Computed values

calcium monosilicide (CaSi) (space group Cmcm, orthorhombic), no deviation from stoichiometry | r2SCAN + transition-state theory with r2SCAN vibrations (remark: this method missed its lab check on diffusion in compounds; uses lower magnetic states in which it wasn't relaxed; a lower path may exist) | activation energy for net-transport (non-tracer) diffusion of Si along the c axis at 300 °C 2.09 eV | log10 of the mass-transport (non-tracer) diffusion coefficient of Si along the c axis in cm²/s at 100 °C -30.1 | log10 of the mass-transport (non-tracer) diffusion coefficient of Si along the c axis in cm²/s at 300 °C -20.2 | log10 of the mass-transport (non-tracer) diffusion coefficient of Si along the c axis in cm²/s at 400 °C -17.5 | c-axis diffusion prefactor D_0 for net mass transport of Si (non-tracer) 0.01 cm²/s | c-axis diffusion activation volume of Si for net transport, not tracer diffusion 0.86 atomic volumes
yttrium monosilicide (YSi) (space group Cmcm, orthorhombic), Si excess of 0.2 at.% | RPBE + transition-state theory with r2SCAN vibrations (remark: the same calculation in r2SCAN missed its lab check on diffusion in compounds; a lower path may exist) | activation energy for net-transport (not tracer) diffusion of Si along the a axis at 300 °C 1.90 eV | log10 D_Si (cm²/s) at 100 °C, ∥ a, net transport, not tracer -31.9 | log10 D_Si (cm²/s) at 300 °C, ∥ a, net transport, not tracer -22.9 | log10 D_Si (cm²/s) at 400 °C, ∥ a, net transport, not tracer -20.4